Compound; Case; Method; Remark; Shortest bond from adsorbate N to surface Ta [Å]
1,3-dimethylimidazol-2-ylidene adsorbed on bare θ-TaN(0001), ending in Ta; adsorbed as the whole molecule, 1.12 per square nanometre; vdW-DF2; the surface is metastable, as it has a lower form; 2.14